First-principles data

Formula & Space group & System & Theory & Remark & Result \\
\hline
Bi2Pd & Fm-3m & - & r2SCAN & - & lattice parameter a 6.807 Å \\
Pt4I3Br9 & P1 & - & PET-OMat-S+D3(BJ) (machine-learned potential) & - & V/N 28.2 Å³/atom \\
Pt2Ga2Al & P-3m1 & - & HSE12 & - & calculated bandgap energy 0.00 eV \\
VRu2Si & P4/mmm & Mo substituting for V, 1 in 8 & HSE06 & doubtful: the cell isn't fully relaxed & DOS within ~0.4 eV of EF 0.151 states/eV per atom; spin polarization near EF 82.59 %; total magnetic moment per cell 9.055 μB; maximum atom-resolved spin moment 1.523 μB \\
Cu2ZnSiS2Se2 & C2 & - & AM05 & doubtful: it includes the strain energy of another functional's geometry & formation energy per atom -0.45 eV per atom \\
NbVAl6 & P4/mmm & W_{V} center, sublattice concentration 1/4 & WC & - & DOS within ~0.4 eV of EF 0.253 states/eV per atom \\
Ti5Mn4Cu & P4/mmm & - & PET-OMat-S (machine-learned potential) & - & bulk modulus B0 147 GPa \\
FePtNi2 & P4/mmm & neutral Fe_{Ni} center, 32-atom supercell, referenced to the pure elements & r2SCAN+rVV10 & doubtful: it includes the strain energy of another functional's geometry & formation energy E_f 0.04 eV \\